Crystal; Symmetry; Case; Method; Remark; Surface energy [J/m²]
SrIn2(0001) surface; P63/mmc, hexagonal; -; r²SCAN+rVV10; -; 0.86
BaZnCl4(001) surface; Pbcn, orthorhombic; -; r²SCAN+rVV10; -; 0.31
BaNb8O14; Pbam; (100) surface; r2SCAN meta-GGA; -; 1.39
InGaBi2; I-42d; (211) surface; r²SCAN+rVV10; -; 0.52
RbTl2NbO4(110) surface; Imm2, orthorhombic; -; r2SCAN meta-GGA; -; 0.26
SrGaGeH(01-11) surface; P3m1, trigonal; -; r²SCAN+rVV10; may be polar; 1.12
Ba4LaO5(130) surface; I4, tetragonal; -; r2SCAN meta-GGA; -; 0.42
AgInTeS(110) surface; I212121, orthorhombic; -; r2SCAN meta-GGA; -; 0.32
Hf4AlP(001) surface; I422, tetragonal; -; r2SCAN meta-GGA; -; 2.19
Y6As5(131) surface; C2/m, monoclinic; -; DFT (PBEsol); -; 0.79
MgNi2Sb; Fm-3m; (221) surface, no spin; r2SCAN meta-GGA; perhaps lowered by a distortion; 0.89
HoFe2Si2; I4/mmm; (103) surface; r2SCAN meta-GGA; -; 1.67
Sr2OsTaO6(110) surface; C2/m, monoclinic; -; r2SCAN meta-GGA; -; 1.33
Sc3Hf2Sb3(10-10) surface; P63/mcm, hexagonal; -; r2SCAN meta-GGA; -; 1.21
alpha-Ge3N4(10-11) surface; -; -; r2SCAN meta-GGA; may be polar; 2.23
Fe5Ir(011) surface; Cmmm, orthorhombic; -; r2SCAN meta-GGA; -; 2.71
BiAlTeO6(0001) surface; P312, trigonal; -; r2SCAN meta-GGA; -; 0.83
SrPd4Si2(211) surface; P42/mnm, tetragonal; -; r2SCAN meta-GGA; -; 1.11
Cs3SbS3(201) surface; P213, cubic; -; r²SCAN+rVV10; perhaps lowered by a distortion; 0.29
epsilon-Ag3Sn(100) surface; -; -; r2SCAN meta-GGA; -; 0.71
SrGa2S4; Cccm; (011) surface; r²SCAN+rVV10; -; 0.41
cadmoselite (CdSe); -; (21-30)-oriented surface; r²SCAN+rVV10; -; 0.44
Ba2Zn3In5; Ibam; (021) surface; r2SCAN meta-GGA; -; 0.71
LiBaSb; P63/mmc; (20-21) surface; r²SCAN+rVV10; may be polar; 0.72